| compound | case | theory | remark | vertical emission energy for radiative capture of an electron by the defect in charge state 0 [eV] |
|---|---|---|---|---|
| monoclinic HfO2 | H_i–Sr_Hf complex, spin-polarized, total moment 1 μB at charge state 0 and 0 μB at charge state -1 | DD-r²SCAN | one charge is never the lowest (negative U); such values missed their lab check | 3.50 |